According to r²SCAN+rVV10, a free-standing β-Ga2O3 (001) slab (C2/m phase) with 5 cation layers (indexing cell: 12.2 × 3.0 × 5.8 Å, adsorbates: none) (remark: not checked against measurements) has a surface excess stress parallel to the cell edge of length 3.04 Å (positive values indicate tension) of -1.60 N/m and a surface stress f⊥ (perpendicular to the 3.04 Å cell edge, positive for tension) of 2.62 N/m.